In$_{7}$P$_{6}$As (Imm2, #44), germanium substitutional on phosphorus (GeP) (site 3 of 3), 1-in-12 replacement by BEEF-vdW => substitutional energy 1.39 eV
WCr$_{3}$ (Fm$\bar{3}$m, #225), neutral tungsten on the chromium site (WCr) (next to 8 Cr), 32-atom host supercell, W-rich regime by r2SCAN (remark: doubtful: the cells may be in different spin or electronic states, so their differences needn't come from the stated change) => defect formation enthalpy ΔH$_{f}$ -2.41 eV
langasite-type Ba$_{3}$Fe$_{3}$Si$_{2}$TaO$_{14}$, neutral iron-site vacancy (VFe), supercell of 46 atoms by DD-r²SCANH (remark: not the ground state) => computed widest band gap in the vicinity of the Fermi level 2.049 eV, computed occupied-unoccupied gap 2.049 eV, net spin magnetic moment per cell 22 μ_B, maximum local spin moment 4.124 μ_B
CsSrBiBr6 (P312) by r2SCAN => ΔE$_{f}$ -1.77 eV atom⁻¹
Ti$_{3}$Ru$_{2}$Cu (P4/mmm, #123), neutral copper on the titanium site (CuTi) (next to 8 Ru), supercell of 24 atoms by PBEsol => D(E) averaged from about 0.4 eV below to about 0.4 eV above E$_{F}$ 0.741 states/eV per atom
Nb$_{6}$NiCu(100) surface (I4/mmm, #139), thickness t = 9.3 Å by PBEsol => D(E) averaged from about 0.2 eV below to about 0.2 eV above E$_{F}$ 1.031 states/eV per atom
MgYSn$_{2}$ (I$\bar{4}$2m, #121), neutral yttrium on the magnesium site (YMg), supercell of 32 atoms by TM => D(E) averaged from about 0.4 eV below to about 0.4 eV above E$_{F}$ 0.321 states/eV per atom
In$_{5}$AlAsP$_{5}$ (R3, #146) by PET-OMAD-S (machine-learned potential) => mean atomic volume 24.9 Å^3/atom
EuPdP(11$\bar{2}$0) surface (P6$_{3}$/mmc, #194), thickness t = 8.2 Å by r2SCAN => E$_{vac}$ − E$_{F}$ 3.85 eV
La$_{2}$IrPd(110) surface (Fm$\bar{3}$m, #225), thickness t = 7.6 Å by SOGGA (remark: doubtful: it includes the strain energy of another functional's geometry) => E$_{surf}$ 1.04 J/m²
Ru$_{5}$Ni$_{2}$(0001) surface (R$\bar{3}$m, #166), thickness t = 14.8 Å by r2SCAN => D(E) averaged from about 0.2 eV below to about 0.2 eV above E$_{F}$ 1.314 states/eV per atom
Mo3ReS6Te2 (Pmm2), point defect Te_{S} (q = 0) (site 3 of 3), 24-atom supercell, elemental reference states by MACE-MPA-0 (machine-learned potential) (remark: doubtful: it includes the strain energy of another functional's geometry) => defect formation enthalpy ΔH$_{f}$ 1.23 eV
Y$_{2}$ScGe$_{2}$ (P4/mbm, #127) by SevenNet-0 (machine-learned potential) => elastic constant C$_{44}$ 26.36 GPa, Poisson's ratio ν$_{H}$ in the Hill approximation 0.351, v$_{L}$ (polycrystal) 4.471 km s⁻¹, speed of sound (shear waves, polycrystal) 2.141 km s⁻¹, elastic Debye temperature θ$_{D}$ 251.0 K
W$_{2}$MoSe$_{2}$S$_{2}$Te$_{2}$ (Cm, #8) by PET-OMAD-S+D3(BJ) (machine-learned potential) => mean atomic volume 19.3 Å^3/atom
VPd$_{2}$Au$_{2}$(110) surface (I4/mmm, #139), thickness t = 7.8 Å by r2SCAN => D(E) averaged from about 0.2 eV below to about 0.2 eV above E$_{F}$ 0.658 states/eV per atom
Ag$_{3}$Cu (R$\bar{3}$m, #166) by EAM (force field) (remark: without LO-TO splitting) => highest Γ-point phonon frequency 240 1/cm
VNiGa (I4mm, #107), neutral nickel-site vacancy ($\mathrm{v_{Ni}}$), 27-atom host supercell, chemical potentials taken from the elemental phases by r2SCAN => defect formation enthalpy ΔH$_{f}$ 1.37 eV
stannite Cu2CdGeSe4 (I-42m), Te substituting for Se, 1 in 16 by HSE06 => computed widest band gap in the vicinity of the Fermi level 0.859 eV, computed occupied-unoccupied gap 0.859 eV; vs observed: undoped Cu2CdGeSe4 (α, stannite type, I-42m): band gap = 1.2 eV
La$_{2}$PdAgGe$_{2}$ (P$\bar{6}$m2, #187), gold substitutional on silver (AuAg), dopant: Au, 25% by r2SCAN => length of lattice vector a 4.413 angstrom, lattice constant c 8.452 angstrom, mean distance between the dopant and its 3 nearest neighbours 2.546 angstrom, lattice volume change on a per-atom basis -0.119 %
BeNaAgSiSe$_{4}$ (I$\bar{4}$, #82) by r2SCAN => ΔE$_{f}$ -0.70 eV atom⁻¹
TaNbMo2 (Cmm2), (010) surface, 4.6 Å film by BEEF-vdW (remark: doubtful: it includes the strain energy of another functional's geometry) => E$_{surf}$ 2.66 J/m²
Al$_{2}$BP$_{2}$As(11$\bar{2}$0) surface (P3m1, #156), thickness t = 5.5 Å by HSE06 => ionization potential 5.37 eV
AgIn(100) surface (P2$_{1}$/m, #11), thickness t = 13.0 Å by LDA => E$_{vac}$ − E$_{F}$ 4.11 eV
Y$_{2}$Rh$_{3}$Sn$_{5}$ (P2$_{1}$, #4) by r2SCAN => D(E) averaged from about 0.4 eV below to about 0.4 eV above E$_{F}$ 0.404 states/eV per atom